Simulation summary

| crystal | space group | system | functional | remark | isotropic ⁶⁹Ga hyperfine coupling a [MHz] | axial ⁶⁹Ga hyperfine coupling b (A∥ = a + 2b) [MHz] |
|---|---|---|---|---|---|---|
| monoclinic Ga2O3 | - | Tc on Ga's site, charge +1, spin 3/2, on the Ga site with 6 O at a mean 2.00 Å, about Cs symmetry, nucleus: Ga with 4 O at 1.82 to 1.89 Å, 3.36 Å from the atom with the most spin | PBEsol on HSE06 geometries | the isotropic part lacks core polarization | 17.5 | 1.16 |
| wurtzite gallium mononitride | P6_3mc | Ir(Ga) defect, charge +1, spin 1/2, about Cs symmetry, nucleus: Ga with 4 N at 1.93 to 1.94 Å, 3.26 Å from the atom with the most spin, mean of 2 alike | PBEsol on HSE06 geometries | the isotropic part lacks core polarization | 39.3 | 3.93 |